DFT results

Within harmonic transition-state theory on rev-vdW-DF2, the reaction Ru(acac)2(CO)2* → Ru(acac)2(CO)* + CO* on Ru(10-15) (acac: acetylacetonate) (remark: this method missed its lab check on barriers; no saddle, as the path falls straight to the products) is found to have a log10 of the forward rate constant in s⁻¹ at 200 °C of 11.7, a log10 of the forward rate constant in s⁻¹ at 300 °C of 11.9, a log10 of the forward rate constant in s⁻¹ at 400 °C of 11.9, a log₁₀(k_−1/s⁻¹), reverse step, per site with θ = 1 for each reacting adsorbate, T = 300 °C of -10.2 and a log10 γ at 300 °C, γ = reaction probability per gas-surface collision of 0.0.